Computed values

O interstitial at the asymmetric 64° (8 -9 1 12)/(3 2 -5 -18) grain boundary in hcp Ru (site ranked 134 of 159 from the most stable by a learned potential, 0.8 solute atoms per nm²) was studied in RPBE (remark: not checked against measurements), where its segregation energy, E_seg = E(segregated) − E(most stable site in bulk Ru) equals -0.28 eV.